{"formula": "GdMgPt", "sg": "P-62m, no. 189", "xc": "r²SCAN", "formation energy [eV per atom]": -1.0}
{"formula": "MnTi2Br6", "sg": "P-31m, no. 162", "xc": "r2SCAN+U+rVV10", "calculated excess of a free layer's least direct gap over its band gap [eV]": 0.03, "depth of a free layer's highest filled level below the vacuum's [eV]": 5.38, "step in the vacuum level across a free layer [eV]": 0.00, "calculated excess of a free layer's band gap over the crystal's [eV]": 0.07, "net moment of a free layer [μB per nm²]": 0}
{"formula": "NaSnAs", "sg": "P63mc, no. 186", "xc": "r2SCAN+rVV10", "density [g/cm³]": 4.47, "energy above competing phases [meV/atom]": -23, "cohesive energy [eV/atom]": 2.97}
{"formula": "Ba2Ta4Se5S3", "sg": "Cm, no. 8", "xc": "r2SCAN+rVV10", "calculated band gap [eV]": 0.6}
{"formula": "OsSbSe", "sg": "P21/c, no. 14", "xc": "HSE06", "calculated least direct gap [eV]": 1.93}
{"formula": "NaLi2NbO4", "sg": "P3121, no. 152", "xc": "HSE06", "volume [Å³ per atom]": 13}
{"formula": "SrSc2O4", "sg": "Cmcm, no. 63", "xc": "PBE", "density [g/cm³]": 4.47, "energy above competing phases [meV/atom]": 26, "cohesive energy [eV/atom]": 6.50, "experiment": "SrSc2O4 (Pnma): density = 4.59 g/cm³"}
{"formula": "K5Ag3F12", "sg": "P-1, no. 2", "xc": "r²SCAN", "volume [Å³ per atom]": 17}
{"formula": "NaSrBi", "sg": "F-43m, no. 216", "xc": "PBE", "calculated least direct gap [eV]": 0.90}
{"formula": "Mn2TaGa", "sg": "Fm-3m", "xc": "r²SCAN", "shear modulus [GPa]": 60, "Young's modulus [GPa]": 154}
{"formula": "MnPtBe", "sg": "P63/mmc, no. 194", "xc": "r²SCAN", "largest atomic moment [μB]": 3.82, "magnetisation [T]": 0.00, "size of the spin polarisation at Fermi level [%]": 0.0, "lead of parallel spins over the best other order [meV per magnetic atom]": -47}
{"formula": "AgSnF6", "sg": "P-1", "xc": "r²SCAN", "net magnetic moment [μB per atom]": 0.0}
{"formula": "MnNiP", "sg": "F-43m, no. 216", "xc": "PBE", "density [g/cm³]": 5.88, "energy above competing phases [meV/atom]": 261, "cohesive energy [eV/atom]": 4.34, "states at Fermi level [per eV per atom]": 0.29}
{"formula": "CaGdRuH6", "sg": "F-43m", "xc": "r²SCAN", "shear modulus [GPa]": 41, "Young's modulus [GPa]": 104}
{"formula": "CaFeSi", "sg": "P4/nmm, no. 129", "xc": "PBE", "net magnetic moment [μB per atom]": 0.0}
{"formula": "BiB3O6", "sg": "C2, no. 5", "xc": "r2SCAN with spin-orbit coupling", "Rashba coefficient of the conduction edge in r2SCAN [eV Å]": 0.58, "share of the conduction edge's spins on one axis in r2SCAN [%]": 49, "overall share of the conduction edge's spins on one axis in r2SCAN [%]": 49, "valley splitting of the valence edge in r2SCAN [meV]": 0.000}